## GaMn₂Mo(110) surface (space group Fm3̄m), 6.2 Å thin film
PBEsol results
surface energy: 2.41 J/m2

## CuAuZr(112̄0) surface (space group P6̄m2), 11.2 Å thin film
PBEsol results
surface energy: 2.08 J/m2

## Na3Ca2TaO6 (space group Fddd), (001) surface, 4.9 Å film
PET-MAD-S 1.6 (machine-learned potential) results
surface energy: 1.19 J/m2

## Pb₄SSe₃(010) surface (space group C2/m), 6.4 Å thin film
SCAN results
remark: doubtful: it includes the strain energy of another functional's geometry
surface energy: 0.54 J/m2